Simulation summary

formula & case & theory & remark & result \\
\hline
Ru thermal ALD process Ru(EtCp)2/O$_{2}$ on Ru(10$\bar{1}$1) & doses: 10 Pa for 2 s then 100 Pa for 10 s, with 5 s purges & a mean-field microkinetic model on r2SCAN+rVV10//rev-vdW-DF2 (worse than guessing on published processes) & this model missed its lab check; the model has no sink for the precursor's carbon, so any that stays limits growth; saturation is unsure, as dense layers rebuild the surface; no growth of Ru, with solid RuO2 favoured; that may be false, as this functional puts deposition too far uphill & net Ru growth per cycle (100 °C) 0.00 atoms/nm²; net Ru growth per cycle (200 °C) 0.00 atoms/nm² \\
thermal ALD of RuSi on Ru/Si-terminated CsCl-type RuSi(110) from Ru(tmm)(CO)3, then Si2H6 & doses: 10 Pa for 2 s then 100 Pa for 10 s, with 5 s purges, tmm: trimethylenemethane & a mean-field microkinetic model on optB88-vdW//rev-vdW-DF2 (worse than guessing on published processes) & this model missed its lab check; the model has no sink for the precursor's carbon, so any that stays limits growth; no growth of RuSi, with solid SiC favoured; that may be false, as this functional puts deposition too far uphill & net Ru growth per cycle (200 °C) 0.00 atoms/nm²; net Si growth per cycle (200 °C) 0.00 atoms/nm² \\